First-principles data

LaZnGa₃ (P1̄), neutral Ga vacancy (5-fold site), 30-atom simulation cell; PBEsol; DOS near E_F (about ±0.4 eV): 0.370 states/eV per atom
cubic CaSiO₃ perovskite; TASK; calculated largest E_g near the Fermi energy: 6.403 eV; calculated E_LUMO − E_HOMO: 6.403 eV
YAu₂Si₂ (I4/mmm), As replacing Si, 1 out of 10; PBEsol; DOS near E_F (about ±0.4 eV): 0.251 states/eV per atom
Rh₃Bi₂S₂ (R3̄m), Mn replacing Rh, 1 out of 12; HSE06; DOS near E_F (about ±0.4 eV): 0.287 states/eV per atom; spin polarisation near the Fermi level: -9.69 %; maximum site-projected spin moment: 4.015 Bohr magnetons
(001) AuAg₃ surface (Cmcm), thickness t = 7.1 Å; r2SCAN (remark: doubtful: the k-mesh, or the interpolation on it, may be too coarse); DOS near E_F (about ±0.2 eV): 0.509 states/eV per atom
Zr₂WTiTe₈ (C2/m); rVV10; ΔH_f: -0.50 eV per atom
Ga₄Al₄Te₃Se₅ (P3m1), neutral Te vacancy (site 2 of 3), 48 atoms per supercell, pure elements as reference; rVV10; E_f: 1.72 eV
BaZn2Sb2 (P-3m1); PET-OMAD-S (machine-learned potential) (remark: without LO-TO splitting); highest phonon wavenumber at q = 0 (without LO–TO splitting): 166 cm⁻¹